bare beta-Si3N4 (0001), band of the N-C stretch of CH2 bonded to C and N (mixed with the N-C stretch of CH3 bonded to N; the highest in wavenumber of 4 such; one mode per cell) at the reacting site after the step Hf(NEtMe)4 → Hf(NEtMe)3* + NEtMe*, cell area 1.5 nm²
functional: PBEsol
remark: the product may have lower forms
mean bond distance of the stretching bonds: 1.447 Å

monoclinic ZrO2, pair made of a Cl substitutional on O and a Si substitutional on Zr, charge -1, on the O site with 3 Zr at 2.05 to 2.16 Å, atom: Cl with 4 Zr at 2.55 to 3.13 Å, 1 Si at 2.68 Å and 9 O at 2.78 to 3.09 Å, part of the defect
functional: PBEsol ΔSCF on r²SCAN geometries
remark: such values missed their lab check, which had only other elements
Cl 2p core-level binding energy shift relative to substitutional Cl on the O site in charge state +1: -1.10 eV

Ge(111), with one H on each top Ge atom, etch step (*Ge)3GeI + I2(g) → (*Ge)2GeI2 + *GeI (I2 breaking the Ge-Ge back bond), 1.25 nm² cell
functional: RPBE//r²SCAN+rVV10
remark: r2SCAN+rVV10 missed its lab check on barriers; a ligand bridges two atoms, which the equation doesn't show; a lower path may exist; other bonds change too
reverse barrier: 0.42 eV

aqueous species V(C2H5NO2)(OH)(H2O)4²⁺, octahedral, triplet, ligand bound by 1 carboxyl O, protonated at amine N; ligand, in any protonation state: glycinate
functional: ωB97M-V/SMD//B3LYP-D4 with 12 explicit outer waters
summed IAO partial charge of the outer waters: 0.61 e

clean Ni(111) surface, surface Ni atom (bonded to 9 Ni, and to N of the adsorbate; 0.1 Å above the adsorbate-free surface's top heavy atom; one of 4 alike) beside the adsorbed product of the step N2H4 → NH2* + NH2* (N2H4 dissociates at its N-N bond), θ = 1.20 nm⁻²
functional: r²SCAN on r²SCAN+rVV10 geometries
remark: the product may have lower forms
Ni Bader charge (ground state): 0.18 e
Ni Bader charge (core-hole state, incl. hole charge): 0.29 e
ground-state spin moment localized on Ni: 0.71 Bohr magnetons
on-site spin magnetic moment μs of Ni (XPS final state, with core hole): 0.00 Bohr magnetons

reaction Sc(N(CH3)2)3* → Sc(N(CH3)2)2* + N(CH3)2* on Al/Sc-terminated Al3Sc(111) precovered with 3.4 N(CH3)2 per nm², surface cell area 2.03 nm²
functional: rev-vdW-DF2
remark: this method missed its lab check on clean surfaces' barriers; the layer rearranges into a higher form than its reference, and a lower one may exist
apparent activation barrier, referenced to the gas-phase reactant: -0.14 eV
ΔEa,app (covered − clean), with gas-phase reference states: 1.87 eV

bare Ru(0001) surface, ordered monolayer of the carboxylic acid C8H8O2 (R-COOH → RCOO* + ½ H2, R = benzyl), areal density 4.54 nm⁻², 2-molecule supercell
functional: rev-vdW-DF2
remark: this kind of calculation missed its lab check
monolayer thickness (top atom of the uncoated surface to top atom of the molecules, excluding H): 7.1 Å

ZnTe (space group F-43m), substitutional Na on the Zn site at a perfect screw dislocation, 1/2⟨110⟩ Burgers vector, ⟨110⟩ line direction, most stable core configuration found, defect spacing 17.3 Å along the line
functional: r²SCAN
remark: this method missed its lab check in Si
binding energy to the dislocation in charge state -1 (positive = attractive): 0.84 eV

bare Mo(110), Nb atom (in Cl2Nb; bonded to 2 Cl, and to 4 Mo of the surface) of reacted NbCl5 (split into Cl2Nb (on Mo) and 3 × Cl (on Mo)), coverage 0.89 per nm²
functional: r²SCAN on r²SCAN+rVV10 geometries
remark: other products may be lower
Nb Bader charge (ground state): 1.01 e
Nb Bader charge (core-hole state, incl. hole charge): 0.59 e
adsorbate Bader electron gain in the core-hole state (overstates charge transfer): 1.34

hydrogen-terminated diamond(111) with one H per top C atom, Hf atom (in C6H18HfN3; bonded to 3 N, and to C of the surface) of the adsorbed product of the step C-H* + Hf(NMe2)4 → C-Hf(NMe2)3* + HNMe2, θ = 1.14 nm⁻²
functional: r²SCAN+rVV10
remark: the product may have lower forms
hafnium–nitrogen bond length: 2.03 Å
bond length between adsorbate Hf and surface C: 2.47 Å
perpendicular height above the outermost heavy atom of the adsorbate-free substrate: 2.6 Å

hydroxylated (0001) surface of wurtzite ZnO with 5.6 bridging OH groups per nm², band of the bend of OH bonded to Hf and Zn (the higher in wavenumber of 2 such; one mode per cell) at the reacting site after the step O-H* + HfCl4 → O-HfCl3* + HCl, cell area 1.1 nm²
functional: r²SCAN+rVV10
remark: not checked against measurements; the slab has an unscreened polarization field; the product may have lower forms
IR band intensity per simulation cell (electric field along the surface normal): 25 km/mol

one Ne atom on free-standing monolayer 1T-HfS2 with one S vacancy in the upper face, saddle-point configuration for penetration
functional: r²SCAN+rVV10
opening enlargement, mean lateral displacement of the nearest S atoms away from the guest: 0.38 Å

TiN (space group Fm-3m), In interstitial migration
functional: RPBE on r²SCAN geometries
remark: not checked against measurements
Em (3D): 1.31 eV
solution energy at the highest saddle point, relative to bulk In: 15.32 eV
ΔE (true interstitial − most stable form, on a host atom's site): 0.94 eV
Em for the direct interstitial mechanism, solute never residing on a host site: 0.37 eV

hydroxylated monoclinic HfO2(-111) slab carrying 2.3 bridging and 2.3 terminal OH groups per square nanometer, band of the bend of OH bonded to two Hf (the higher in wavenumber of 2 such; 2 modes per cell) at the reacting site before the step O-H* + MoOCl4 → O-MoOCl3* + HCl, cell area 1.3 nm²
functional: rev-vdW-DF2
remark: not checked against measurements; other bonds also changed, which the equation doesn't show
IR band intensity per simulation cell (electric field along the surface normal): 1.4 km/mol

a-InGaZnO (In:Ga:Zn = 10:1:1), O atom (neighbours In at 2.07 Å (which has 5 O), In at 2.12 Å (5 O), In at 2.18 Å (6 O), In at 2.22 Å (6 O)), pristine structure from quench run 6, 1 eV line broadening, absolute energy scale set by the measured peak of ZnO
functional: LAK with a full core hole on r²SCAN geometries
remark: not checked against measurements; a learned potential made the glass
O K-edge XAS peak cross-section (1st of 3 peaks): 1.09 Mb
cross section at the 2nd of 3 maxima in the O K-edge NEXAFS: 0.78 Mb
O K-edge absorption cross section at the 3rd of 3 peaks: 0.68 Mb

amorphous In-Ga-Zn oxide (In:Ga:Zn = 3:1:1), Ga atom (with a share of the trapped electrons; neighbours O at 1.87, 1.94 and 2.11 Å; nearest metal Zn at 2.33 Å; 1.09 Å from the defect) at an O vacancy with one H 3.9 Å away (charge -1; as H on metal; the missing O was bonded to 2 In and 1 Zn; the metals nearest to the vacant site are Ga at 1.1 Å, Zn at 1.8 Å, Zn at 2.0 Å, In at 3.3 Å and Zn at 3.4 Å)
functional: HSE06 on r²SCAN geometries
remark: such values missed their lab check; a learned potential made the glass; it may ionize in a larger cell; metals trap two of the electrons, and in HSE06 such forms are almost never as stable as charge +1; the sign means little, as η is near 1
C_Q(⁷¹Ga): 36.6 MHz
asymmetry parameter of the nuclear quadrupole interaction: 0.97

a shorted capacitor of polar (Pca21) Hf0.5Zr0.5O2 (001) between O-ended RuO2(100) electrodes, 8 cation planes thick, ordered alloy, rutile RuO2 strained to fit the film, abrupt single-domain model, polarization counted from cubic fluorite, with 1/2 N added for each outermost cation at its top interface, polarized toward the top interface
functional: r²SCAN+rVV10
remark: not checked against measurements; sensitive to spin
internal electric field along the film normal (positive along the polarization): -2.0 MV/cm

gas-phase protolysis TaCp(CO)4 + PH3 → Ta(PH2)(CO)4 + CpH
functional: transition-state theory with Eckart tunneling on PBE0-D3(BJ)//ωB97X-D3(BJ)
remark: the same calculation in ωB97M-V missed its lab check on rates
log₁₀ of the second-order rate constant (cm³ molecule⁻¹ s⁻¹) in the infinite-pressure limit at 100 °C: -39.6
log₁₀ of the second-order rate constant (cm³ molecule⁻¹ s⁻¹) in the infinite-pressure limit at 200 °C: -33.8
log₁₀ of the second-order rate constant (cm³ molecule⁻¹ s⁻¹) in the infinite-pressure limit at 300 °C: -30.2
log₁₀ of the second-order rate constant (cm³ molecule⁻¹ s⁻¹) in the infinite-pressure limit at 400 °C: -27.6

NiSi2 (space group Fm-3m), Mn interstitial migration
functional: r²SCAN
remark: not checked against measurements
Em (3D): 3.68 eV
solution energy at the highest saddle point, relative to bulk Mn: 4.09 eV

CH3C(CH2)CH3 adsorbed on the Al-terminated NiAl(100) surface
functional: r²SCAN+rVV10//rev-vdW-DF2
remark: the same calculation in rev-vdW-DF2 missed its lab check
adsorption energy ΔE_ads (exothermic negative): -1.68 eV
E_form using CH4 gas and H2 gas as references: 2.02 eV

a-InGaZnO (In:Ga:Zn = 5:1:6), O atom (neighbours Zn at 1.95 Å (which has 4 O), Zn at 2.18 Å (5 O), Zn at 2.21 Å (5 O), In at 2.29 Å (6 O)), pristine structure from quench run 5, 1 eV line broadening, absolute energy scale set by the measured peak of ZnO
functional: r²SCAN with half a core hole
remark: not checked against measurements; a learned potential made the glass
O K-edge XAS peak cross-section (1st of 4 peaks): 1.03 Mb
cross section at the 2nd of 4 maxima in the O K-edge NEXAFS: 1.10 Mb
O K-edge absorption cross section at the 3rd of 4 peaks: 0.89 Mb
O K-edge NEXAFS peak height (absolute cross section, 4th of 4 peaks): 0.39 Mb

initially bare Al(100), then modified (added F: 3.1 per nm²), recoil ejection of AlF from the surface, kick along the outward normal to the group AlF as a whole with ligands that it shared with its neighbours, which has 7 Al-Al and 1 F-Al bonds to the surface and whose Al lies 3.82 Å below the highest atom, 1.27 nm² cell at 0 K, one trajectory after a recoil of 5.907 eV, the departing fragment being the kicked atoms with any ligands that hung on them, less any that have broken away
functional: r²SCAN molecular dynamics
Δz of the departing fragment at 10.33 fs: 0.50 Å
Δz of the departing fragment at 21.96 fs: 1.01 Å
Δz of the departing fragment at 37.23 fs: 1.57 Å
Δz of the departing fragment at 53.97 fs: 2.06 Å
Δz of the departing fragment at 76.66 fs: 2.54 Å
Δz of the departing fragment at 115.89 fs: 3.03 Å

wurtzite AlN (space group P6_3mc), pair made of a Ge substitutional on Al and a Zn substitutional on Al, charge -1, spin 1/2, about C1 symmetry, nucleus: Al with 4 N at 1.89 to 1.90 Å, 5.22 Å from the atom with the most spin
functional: r²SCAN on HSE06 geometries
remark: this charge is never the stable one
aluminum-27 nuclear quadrupole coupling eQV_zz/h: 1.97 MHz
local spin population from Voronoi analysis: 0.004 electrons

the reactant complex of the gas-phase protolysis Al(OH)Cl2 + H2O → Al(OH)2Cl + HCl, singlet
functional: ωB97X-D3(BJ)
entropy relative to the separated reactants at 298 K and 1 bar: -134.4 J/(mol K)
total Hirshfeld charge of the reactant 1 fragment: -0.30 e